Simulation summary

According to r2SCAN+D3(BJ)-ATM, rhombohedral Sr2BiTaO6 (R-3) has a mean electronic dielectric constant ε∞ of 4.992, a long-wavelength refractive index n∞ averaged over polarisation directions of 2.234 and a birefringence n∥ − n⊥ relative to the optic axis of -0.037.
At the r²SCAN level, orthorhombic Nb3N5 (Cmcm) shows a mean electronic dielectric constant ε∞ of 11.47 and a long-wavelength refractive index n∞ averaged over polarisation directions of 3.387.
At the GGA-PBEsol level, tetragonal InB4PSb4 (I-4) (remark: doubtful) shows a mean electronic dielectric constant ε∞ of 15.47 and a long-wavelength refractive index n∞ averaged over polarisation directions of 3.933.
At the GGA-PBEsol level, LaBr2I (Cmcm) shows a mean electronic dielectric constant ε∞ of 5.054 and a long-wavelength refractive index n∞ averaged over polarisation directions of 2.248.
According to GGA-PBEsol, YLu3C2F4 (Cm) (remark: doubtful) has a mean electronic dielectric constant ε∞ of 6.492 and a long-wavelength refractive index n∞ averaged over polarisation directions of 2.548.
According to r2SCAN+D3(BJ), monoclinic K2Na2SiO4 (C2/m) (remark: doubtful) has a mean electronic dielectric constant ε∞ of 3.485 and a long-wavelength refractive index n∞ averaged over polarisation directions of 1.867.
At the GGA-PBEsol level, cubic NbRhGe (F-43m) (+1.5% uniaxial strain along [110], other dimensions held) (remark: doubtful) shows a mean electronic dielectric constant ε∞ of 22.92 and a long-wavelength refractive index n∞ averaged over polarisation directions of 4.788.
At the BLYP level, Rb2MgI4 (I4/mmm) (on the lattice of Cs2MgI4) shows a mean electronic dielectric constant ε∞ of 2.997, a long-wavelength refractive index n∞ averaged over polarisation directions of 1.731 and a birefringence n∥ − n⊥ relative to the optic axis of -0.050.
According to N12, Bi2S2Te (C2/m) (remark: doubtful) has a mean electronic dielectric constant ε∞ of 17.17 and a long-wavelength refractive index n∞ averaged over polarisation directions of 4.143.
At the GGA-PBEsol level, orthorhombic MgCd4S2Se3 (Imm2) (-3% biaxial strain in the (001) plane) (remark: doubtful) shows a mean electronic dielectric constant ε∞ of 6.634 and a long-wavelength refractive index n∞ averaged over polarisation directions of 2.576.
According to r²SCAN, tetragonal Rb3K2AgO2Te (P-4m2) has a mean electronic dielectric constant ε∞ of 3.213 and a long-wavelength refractive index n∞ averaged over polarisation directions of 1.792.
According to GGA-PBEsol, Ca4AsP11 (P1) (-2% biaxial strain in the (100) plane) (remark: doubtful) has a mean electronic dielectric constant ε∞ of 12.78 and a long-wavelength refractive index n∞ averaged over polarisation directions of 3.575.
At the r²SCAN level, tetragonal BaSrW2O8 (I-4) shows a mean electronic dielectric constant ε∞ of 3.304, a long-wavelength refractive index n∞ averaged over polarisation directions of 1.818 and a birefringence n∥ − n⊥ relative to the optic axis of 0.003.
According to GGA-PBEsol, rhombohedral Ca3Al2Te6 (R3) (-2% biaxial strain in the (0001) plane) (remark: doubtful) has a mean electronic dielectric constant ε∞ of 7.375 and a long-wavelength refractive index n∞ averaged over polarisation directions of 2.716.
According to r2SCAN+D3(BJ)-ATM, monoclinic ScGa5N6 (Cm) has a mean electronic dielectric constant ε∞ of 5.735 and a long-wavelength refractive index n∞ averaged over polarisation directions of 2.395.
According to GGA-PBEsol, rhombohedral CaIn2PbBr6 (R3) has a mean electronic dielectric constant ε∞ of 4.473, a long-wavelength refractive index n∞ averaged over polarisation directions of 2.115 and a birefringence n∥ − n⊥ relative to the optic axis of -0.050.
At the GGA-PBEsol level, trigonal MgCd2F6 (P-31m) shows a mean electronic dielectric constant ε∞ of 2.519, a long-wavelength refractive index n∞ averaged over polarisation directions of 1.587 and a birefringence n∥ − n⊥ relative to the optic axis of -0.064.
According to GGA-PBEsol, Ca2MgAsSb (Cmc21) (at 2 GPa) (remark: doubtful) has a mean electronic dielectric constant ε∞ of 10.31 and a long-wavelength refractive index n∞ averaged over polarisation directions of 3.211.
According to SOGGA11, zinc-blende MgSe (F-43m) has a mean electronic dielectric constant ε∞ of 4.423, a long-wavelength refractive index n∞ averaged over polarisation directions of 2.103 and a birefringence n∥ − n⊥ relative to the optic axis of 0.000. When MgSe (rock salt, Fm-3m) is measured, the refractive index is 2.44 (at 589 nm). When MgSe (rock-salt, Fm-3m) is measured, the electronic permittivity is 5.95.
According to r2SCAN+D3(BJ)-ATM, triclinic Ag2InGaBr4I4 (P1) has a mean electronic dielectric constant ε∞ of 3.621 and a long-wavelength refractive index n∞ averaged over polarisation directions of 1.903.
At the GGA-PBEsol level, tetragonal BaSrCa2P2O (I4mm) (remark: doubtful) shows a mean electronic dielectric constant ε∞ of 8.177 and a long-wavelength refractive index n∞ averaged over polarisation directions of 2.860.
At the r²SCAN level, cubic PbTiF6 (Fm-3m) (+3% uniaxial strain along [001], other dimensions held) shows a mean electronic dielectric constant ε∞ of 2.346, a long-wavelength refractive index n∞ averaged over polarisation directions of 1.532 and a birefringence n∥ − n⊥ relative to the optic axis of -0.004.
At the GGA-PBEsol level, monoclinic FrAu2CuSe2 (C2/m) (+2% uniaxial strain along [010]) (remark: doubtful) shows a mean electronic dielectric constant ε∞ of 6.406 and a long-wavelength refractive index n∞ averaged over polarisation directions of 2.531.
According to GGA-PBEsol, Ac3LuO4Se2 (Cm) has a mean electronic dielectric constant ε∞ of 5.489 and a long-wavelength refractive index n∞ averaged over polarisation directions of 2.343.
According to GGA-PBEsol, tetragonal PbMg4SeTe4 (I4/mmm) (remark: doubtful) has a mean electronic dielectric constant ε∞ of 11.76 and a long-wavelength refractive index n∞ averaged over polarisation directions of 3.429.
According to GGA-PBEsol, Mg2Ge2AsP3 (C2) (remark: doubtful) has a mean electronic dielectric constant ε∞ of 10.30 and a long-wavelength refractive index n∞ averaged over polarisation directions of 3.209.
At the r²SCAN level, CdSe (R3m) (remark: doubtful) shows a mean electronic dielectric constant ε∞ of 6.431 and a long-wavelength refractive index n∞ averaged over polarisation directions of 2.536. In experiments on CdSe (P63mc), the electronic permittivity is 5.8 (from reflectivity near 600 cm-1, infrared reflection) and the refractive index is 2.5 (infrared transparency range).
According to r2SCAN+D3(BJ), monoclinic Cu2SiS3 (Cc) has a mean electronic dielectric constant ε∞ of 7.895 and a long-wavelength refractive index n∞ averaged over polarisation directions of 2.810.
According to r²SCAN, tetragonal Na3BiSe4 (I-42m) (remark: doubtful) has a mean electronic dielectric constant ε∞ of 4.700 and a long-wavelength refractive index n∞ averaged over polarisation directions of 2.168.
According to GGA-PBEsol, triclinic K4H4TeS3 (P1) (remark: doubtful) has a mean electronic dielectric constant ε∞ of 4.088 and a long-wavelength refractive index n∞ averaged over polarisation directions of 2.022.
According to LDA, CaTe (P63/mmc) (at 1.5 GPa, started as wurtzite) has a mean electronic dielectric constant ε∞ of 5.231, a long-wavelength refractive index n∞ averaged over polarisation directions of 2.287 and a birefringence n∥ − n⊥ relative to the optic axis of 0.288.
According to r²SCAN, hexagonal GaBr2I (P6_3/mmc) has a mean electronic dielectric constant ε∞ of 4.750 and a long-wavelength refractive index n∞ averaged over polarisation directions of 2.179.